Computed values

crystal  space group  case  method  work function Φ [eV]
alpha-TiCl3  R-3  sheet, 2 monolayers  LDA  5.32
(110) Sc2InGaN4 surface  P4/mmm  t_film = 11.2 Å  LDA  4.39